First-principles data

| Crystal | Symmetry | System | Functional | Formation energy from the elements [eV per atom] |
|---|---|---|---|---|
| rhombohedral PbSn3Te4 | R3m, No. 160 | nonmagnetic calculation | HSEsol | -0.32 |
| rhombohedral Ni3Rh2 | R-3m, No. 166 | - | r2SCAN | 0.04 |
| MgCd3Se4 | P-43m | - | r²SCAN+rVV10 | -0.91 |
| monoclinic TlIn5S7 | P21/m, No. 11 | - | r2SCAN | -0.74 |
| hexagonal LiN2 | P63/mmc, No. 194 | - | r2SCAN | -0.28 |
| monoclinic Cu8In7SbSe8S8 | C2, No. 5 | - | r²SCANh | -0.57 |
| triclinic CuSi23O48 | P1, No. 1 | - | r2SCAN | -2.85 |
| monoclinic NaLa2TaO6 | P21/c, No. 14 | - | r2SCAN | -3.37 |
| orthorhombic CaIrZn3 | Pnma, No. 62 | - | r2SCAN | -0.34 |
| hexagonal BaAg3Te3 | P63/m, No. 176 | - | r²SCAN+rVV10 | -0.57 |
| Cu32Cd15CoO64 | P1 | - | r²SCAN+U | -0.84 |
| Heusler Ru2TaGa | Fm-3m, No. 225 | - | r²SCAN+rVV10 | -0.66 |